Calculated properties

The (100) surface of intermetallic Nb₆WPt (I4/mmm) (4.6-Å-thick slab) was studied in SOGGA (remark: doubtful: it includes the strain energy of another functional's geometry), where its surface energy σ equals 2.6 J m-2.
The (010) surface of YbPtGe (ytterbium platinum germanide) (Pnma) (4.4-Å-thick slab) was studied in r2SCAN+D3(BJ)-ATM, where its surface energy σ equals 1.4 J m-2.
The (001) surface of intermetallic Y₄RhNi (C2/c) (10.1-Å-thick slab) was studied in PBEsol, where its surface energy σ equals 1.1 J m-2.
The (100) surface of Hf4TiC5 (I4/m) (3.6 Å film) was studied in rev-vdW-DF2 (remark: doubtful: it includes the strain energy of another functional's geometry), where its surface energy σ equals 2.9 J m-2.
The (100) surface of SrMgGe (strontium magnesium germanide) (Pnma) (15.5-Å-thick slab) was studied in LDA (remark: doubtful: it includes the strain energy of another functional's geometry), where its surface energy σ equals 1.1 J m-2.
The (100) surface of Ti3Ta (Imm2) (5.6 Å film) was studied in HSE06 (remark: doubtful: it includes the strain energy of another functional's geometry), where its surface energy σ equals 2.2 J m-2.
The (10-10) surface of intermetallic Mg₃Y₃RhPd₂ (P-62m) (6.3-Å-thick slab) was studied in SevenNet-l3i5 (machine-learned potential), where its surface energy σ equals 0.8 J m-2.
The (010) surface of lanthanum aluminate (C2/c) (9.8-Å-thick slab) was studied in PBEsol, where its surface energy σ equals 1.1 J m-2.
The (11-20) surface of intermetallic MoRu₄Co (P-6m2) (4.0-Å-thick slab) was studied in r2SCAN+rVV10 (remark: doubtful: it includes the strain energy of another functional's geometry), where its surface energy σ equals 3.3 J m-2.
The (11-20) surface of intermetallic CaPdAgZn (R3m) (4.4-Å-thick slab) was studied in HSE06 (remark: doubtful: it includes the strain energy of another functional's geometry), where its surface energy σ equals 0.8 J m-2.
The (001) surface of intermetallic CuIn₄ (P4/nbm) (11.5-Å-thick slab) was studied in PBEsol, where its surface energy σ equals 0.5 J m-2.
Within r2SCAN, the (0001) surface of Pd₂TeSe₆ (P-31m) (14.5-Å-thick slab) is found to have a surface energy σ of 0.1 J m-2.
Within SevenNet-0 (machine-learned potential), the (11-20) surface of KMnVF₆ (potassium manganese vanadium fluoride) (P312) (5.5-Å-thick slab) is found to have a surface energy σ of 0.4 J m-2.
Within PET-OMat-S (machine-learned potential), the (110) surface of SiN₂ (Pa-3) (6.3-Å-thick slab) is found to have a surface energy σ of 4.0 J m-2.
Within r2SCAN, the (101) surface of intermetallic La₅Ag₄Cu (P4/mmm) (14.5-Å-thick slab) is found to have a surface energy σ of 0.9 J m-2.
Within MACE-MPA-0 (machine-learned potential), the (100) surface of MgZn₂S₃ (magnesium zinc sulfide) (I-4m2) (5.8-Å-thick slab) is found to have a surface energy σ of 0.5 J m-2.
The (001) surface of ordered In₀.₅GaAl₀.₅S₃ (C2/c) (9.3-Å-thick slab) was studied in r2SCAN+SOC, where its surface energy σ equals 0.5 J m-2.
Within HSE06, the (001) surface of intermetallic LuNiAl₂ (Cmcm) (10.2-Å-thick slab) (remark: doubtful: it includes the strain energy of another functional's geometry) is found to have a surface energy σ of 2.0 J m-2.
The (10-10) surface of Ti2Al (P63/mmc) (7.8 Å film) was studied in HSE06 (remark: doubtful: it includes the strain energy of another functional's geometry), where its surface energy σ equals 2.5 J m-2.
The (100) surface of ordered PbS₀.₂₅Te₀.₇₅ (C2/m) (14.5-Å-thick slab) was studied in PET-OMat-S (machine-learned potential), where its surface energy σ equals 0.3 J m-2.
The (100) surface of intermetallic TaIrNiZn (I-4m2) (3.9-Å-thick slab) was studied in r2SCAN, where its surface energy σ equals 2.4 J m-2.
Within MACE-MPA-0 (machine-learned potential), the (101) surface of V₅Se₄ (vanadium selenide) (I4/m) (6.2-Å-thick slab) is found to have a surface energy σ of 1.0 J m-2.
The (001) surface of CrIr2 (Cmcm) (6.4 Å film) was studied in PBEsol, where its surface energy σ equals 2.9 J m-2.
Within HSE06, the (10-11) surface of intermetallic W₇Co₆ (R-3m) (12.2-Å-thick slab) (remark: doubtful: it includes the strain energy of another functional's geometry) is found to have a surface energy σ of 3.7 J m-2.